DFT results

the reaction TaCl5* + Al* → TaCl4* + AlCl* on Al-terminated Al3Ta(110) precovered with 17.2 Al per nm², 1.4 nm² cell
functional: harmonic transition-state theory on r2SCAN+rVV10//rev-vdW-DF2
remark: the same calculation in rev-vdW-DF2 missed its lab check on clean surfaces' barriers; an adsorbed state may be short-lived; may be too fast, as any rise to the separated fragments isn't counted
log₁₀(k1/s⁻¹), forward step, per site with θ = 1 for each adsorbed reactant, T = 200 °C: 10.4
log₁₀(k1/s⁻¹), forward step, per site with θ = 1 for each adsorbed reactant, T = 300 °C: 11.0
log₁₀(k1/s⁻¹), forward step, per site with θ = 1 for each adsorbed reactant, T = 400 °C: 11.4

the reaction Rh(EtCp)(cod)* → Rh(EtCp)* + cod* on Rh(111) precovered with 10.2 H per nm², 1.57 nm² cell, cod: 1,5-cyclooctadiene
functional: harmonic transition-state theory on r2SCAN+rVV10//rev-vdW-DF2
remark: the same calculation in rev-vdW-DF2 missed its lab check on clean surfaces' barriers; DFT didn't follow the whole path; the slab's lower magnetic state isn't used; may be too fast, as any rise to the separated fragments isn't counted
log₁₀ of the forward rate constant kf (s⁻¹) at 200 °C: -1.6
log₁₀ of the forward rate constant kf (s⁻¹) at 300 °C: 1.1
log₁₀ of the forward rate constant kf (s⁻¹) at 400 °C: 2.9

surface reaction HCOOH(ads) + Br(ads) → HCOO(ads) + HBr(ads) on Mo(111)
functional: harmonic transition-state theory on rev-vdW-DF2
remark: this method missed its lab check on barriers; the path's real top is probably higher; only an estimate, as no saddle converged
log₁₀(k1/s⁻¹), forward step, per site with θ = 1 for each adsorbed reactant, T = 200 °C: -1.4
log₁₀(k1/s⁻¹), forward step, per site with θ = 1 for each adsorbed reactant, T = 300 °C: 1.3
log₁₀(k1/s⁻¹), forward step, per site with θ = 1 for each adsorbed reactant, T = 400 °C: 3.1
log10 kb (s⁻¹ per site, unit coverages) at 300 °C: 12.6

the reaction CH3CHCH2N(CH3)CH3* → CH3N(CH3)CH2CHCH2* + H* on Ni/Si-terminated NiSi(010) (axes b < a < c)
functional: harmonic transition-state theory on optB88-vdW//rev-vdW-DF2
remark: the same calculation in rev-vdW-DF2 missed its lab check on barriers
log₁₀ of the forward rate constant kf (s⁻¹) at 200 °C: -2.6
log₁₀ of the forward rate constant kf (s⁻¹) at 300 °C: 0.1
log₁₀ of the forward rate constant kf (s⁻¹) at 400 °C: 2.0
log10 kb (s⁻¹ per site, unit coverages) at 300 °C: -3.0